Simulation summary

[rev-vdW-DF2] Cl-transfer step from adsorbed BHCl2 to the Rh(111) surface, BHCl2* → BHCl* + Cl* (remark: further bonds break past the saddle): Cl-B distance in the transition state (breaking bond) = 2.20 Å, magnitude of the transition state's imaginary frequency (rigid slab) = 169 cm-1, net Bader charge on the adsorbate in the transition state = -0.26 e, zero-point correction to the forward barrier = -0.02 eV